Calculated properties

Calculations on a dilute V solute in YNi2Si (Pnma) with DFT-r2SCAN (remark: it replaces Si) yield a ΔH_sol at saturation of 1.18 eV, a volume change of the host lattice of 4.2 Å³ per solute atom and a μ_solute of 1.1 μB.